Calculated properties

compound, symmetry, case, method, remark, result
Mo(C6H6)2 adsorbed on Mo(110) precovered with 4.6 H per nm², -, 1.75 nm² cell, RPBE//rev-vdW-DF2, the same calculation in rev-vdW-DF2 missed its lab check on clean surfaces, Ead (negative = bound) -0.08 eV
wurtzite GaN, P63mc, "Ir on the Ga site (IrGa), charge -1, spin 3/2, about C3v symmetry, nucleus: Ga with 4 N at 1.93 to 1.95 Å, 6.38 Å from the atom with the most spin, mean of 6 alike", HSE06 hybrid DFT, -, net unpaired spin inside the atomic Voronoi polyhedron 0.001 electrons
Cl-terminated m-HfO2(-111) (9.2 Cl nm⁻²), -, "reaction Hf* + 4 Cl* + PF3(g) → Hf vacancy + HfCl4(PF3)(g) at a top Hf atom (originally bonded to 4 O and 3 Cl), 1.31 nm² cell", rev-vdW-DF2//r2SCAN+rVV10, not checked against measurements; includes the strain of a crowded layer; may include a rearrangement of the surface, total reaction energy per atom removed 0.61 eV
zinc-blende BN, -, "C–H complex (C(N)–H(i)), charge -1, spin 1/2, about Cs symmetry, nucleus: B with 1 C at 1.56 Å and 3 N at 1.58 to 1.59 Å, 2.16 Å from the atom with the most spin", HSE06 hybrid DFT, this charge is never the stable one; in a test radical the isotropic part was over 25% off the all-electron value, boron-11 hyperfine tensor eigenvalue closest to zero 24.1 MHz; ¹¹B principal hyperfine component A2 (intermediate in magnitude) 25.3 MHz; boron-11 HFC principal value (largest in magnitude) 30.3 MHz; core-polarization correction to the ¹¹B Fermi-contact hyperfine coupling -0.63 MHz
one N2 molecule on free-standing graphene with a divacancy, -, in its physisorption well, r2SCAN+rVV10, the molecule can also react with the sheet, center-of-mass distance from the midplane of the sheet 3.03 Å; lateral center-of-mass offset from the defect center 0.04 Å; tilt of the molecule's axis away from the membrane normal 89 degrees; net charge of the molecule from Bader analysis -0.01 e; shortest N(molecule)–C(sheet) distance 3.29 Å; r_NN of the molecule 1.100 Å
the reaction CHOH* → CH* + OH* on Mo/Si-terminated tetragonal MoSi2(110), -, -, RPBE//rev-vdW-DF2, -, "ETS − EIS, with the adsorbed reactant as initial state 0.10 eV"
gaseous In(SiH3)2, -, name: bis(silyl)indium, binary-encounter-Bethe (BEB) theory on G0W0 levels//ωB97X-D3(BJ), not checked against measurements, total electron-impact ionization cross section at 50 eV 14.7 Å²; total electron-impact ionization cross section at 70 eV 14.6 Å²; total electron-impact ionization cross section at 100 eV 13.6 Å²; total electron-impact ionization cross section at 200 eV 10.2 Å²; total electron-impact ionization cross section at 500 eV 5.85 Å²; total electron-impact ionization cross section at 1000 eV 3.53 Å²
amorphous In-Ga-Zn oxide (In:Ga:Zn = 1:1:4), -, "H atom (of a hydroxyl; nearest O at 0.965 and 2.49 Å; its O has Zn at 1.93 Å (which has 4 O), In at 2.22 Å (7 O)) at interstitial H (charge -1; as a hydroxyl; nearest metals Zn at 2.5 Å, In at 2.6 Å, Zn at 2.9 Å, In at 2.9 Å and Zn at 3.4 Å)", r2SCAN meta-GGA, "such values missed their lab check, which had only other elements; a learned potential made the glass; metals trap two of the electrons, and in HSE06 such forms are almost never as stable as charge +1; includes a lasting rearrangement of the glass", ²H NMR quadrupolar coupling parameter C_Q 0.306 MHz; η (EFG) 0.07
amorphous In-Ga-Zn oxide (In:Ga:Zn = 3:2:1), -, "O atom (neighbours Ga at 1.91 Å (which has 5 O), In at 2.12 Å (6 O), In at 2.22 Å (6 O), In at 2.45 Å (6 O)), defect-free, quenched sample 7", r2SCAN ΔSCF, not checked against measurements; a learned potential made the glass, O 1s core-level shift (CLS) from the mean O binding energy in the pristine film -0.17 eV
amorphous In-Zn-O with In:Zn = 1:3, -, "O atom (bonded to 1 In and 2 Zn; to 1 In and 3 Zn without the defect; 1.47 Å from the defect) at interstitial H (charge +1; as a hydroxyl; nearest metals Zn at 2.4 Å, Zn at 2.4 Å, Zn at 2.5 Å, Zn at 2.5 Å and In at 3.0 Å)", LAK on r2SCAN geometries, such values missed their lab check; a learned potential made the glass; includes a lasting rearrangement of the glass, ¹⁷O QCC (C_Q) -2.56 MHz
N_O near the a-Al2O3/a-InGaZn4O7 interface, -, "0.8 Å into the amorphous Al2O3 from interface 1, at a site bonded to 2 Al + 1 Zn", TASK, one site in one model; the same calculation in HSE06 missed its lab check, U_eff (q = 0) 1.97 eV
short-circuited TiN(111)/Pca2_1-ZrO2(001)/TiN(111) heterostructure with each electrode terminated by its Ti plane, -, "8 cation planes thick, rock-salt TiN strained to fit the film, abrupt single-domain model, polarization counted from cubic fluorite, with 1/2 O removed and 1/2 F added for each outermost cation at its top interface, polarized toward the top interface, planes counted from the interface that the polarization points away from", r2SCAN+rVV10, not checked against measurements, average cation Bader charge in cation layer 7 2.64 e; average cation Bader charge in cation layer 8 1.78 e
amorphous In-Ga-Zn-O (In:Ga:Zn = 3:1:2), -, "11 non-hydroxyl O atoms (those within 4 Å of the defect) at interstitial H (charge -1; as a hydroxyl; nearest metals Ga at 2.3 Å, Zn at 2.5 Å, In at 2.6 Å, In at 2.8 Å and Zn at 2.8 Å)", r2SCAN meta-GGA, "not checked against measurements; a learned potential made the glass; it may ionize in a larger cell; metals trap two of the electrons, and in HSE06 such forms are almost never as stable as charge +1; without the cell's charged background, about 0.2 eV higher per unit of positive charge", average initial-state O 1s core-level binding energy shift relative to the same atoms in the defect-free structure 0.04 eV
HCHO on Ru(0001) with 1.3 cod nm⁻² preadsorbed, -, "1.59 nm² cell, cod: 1,5-cyclooctadiene", rev-vdW-DF2, -, net adsorbate charge (Bader partitioning of the electron density) -0.68 e; work function shift upon adsorption -0.02 eV; maximum harmonic vibrational wavenumber of the adsorbate 2932 cm⁻¹
amorphous In-Ga-Zn oxide (In:Ga:Zn = 1:4:1), -, "Ga atom (bonded to 4 O; 3.43 Å from the defect) at interstitial H (charge -1; as H on metal; nearest metals Zn at 1.6 Å, Ga at 1.8 Å, Ga at 2.4 Å, Ga at 2.8 Å and Ga at 2.9 Å)", LAK on r2SCAN geometries, such values missed their lab check; a learned potential made the glass; usually not the lowest form at this charge; includes a lasting rearrangement of the glass, ⁷¹Ga QCC (C_Q) 19.5 MHz
Al2O3 on Al0.25Ga0.75N(0001), -, "interstitial H (charge -1; 0.3 Å into the amorphous Al2O3 from the interface at the Ga face (0001) of Al0.25Ga0.75N; nearest its centre are H at 0.0 Å, Ga at 1.7 Å and Al at 1.7 Å) in a stack", PBEsol on HSE06 geometries, atoms' shifts narrowly missed their lab check; one small model of the interface; the glass has partly ordered, "Ga 2p ΔBE due to the defect (initial state, single atom, r = 1.7 Å from the defect centre) -0.73 eV; Al 2p ΔBE due to the defect (initial state, single atom, r = 1.7 Å from the defect centre) -0.73 eV; O 1s ΔBE due to the defect (initial state, single atom, r = 2.2 Å from the defect centre) -0.79 eV; defect-induced O 1s core-level binding energy shift (initial-state approximation, single atom at 2.3 Å from the defect centre, lower-valued of 2 groups there) -1.11 eV; initial-state O 1s core-level shift (CLS) in binding energy due to the defect for a single atom at 2.3 Å from its centre (higher in value of 2 inequivalent sites there) -0.63 eV; Al 2p ΔBE due to the defect (initial state, single atom, r = 2.4 Å from the defect centre) -0.49 eV"